First-principles data

Compound	Symmetry	Method	Result
Ca2Au2Zn3	C2/m	DFT (r2SCAN)	first-neighbor distance r(Au–Zn) 2.69 angstrom; NN Zn–Zn separation 2.71 angstrom; first-neighbor distance r(Ca–Au) 2.99 angstrom
AgZn8Ga6	R-3	DFT (r2SCAN)	first-neighbor distance r(Zn–Ga) 2.53 angstrom; first-neighbor distance r(Ag–Zn) 2.62 angstrom
Tl2In3Br8	C2/m	r2SCAN+rVV10	first-neighbor distance r(In–Br) 2.64 angstrom; first-neighbor distance r(Tl–Br) 3.24 angstrom
NbCu2Zn3	P4/mmm	DFT (r2SCAN)	first-neighbor distance r(Cu–Zn) 2.52 angstrom; first-neighbor distance r(Nb–Zn) 2.81 angstrom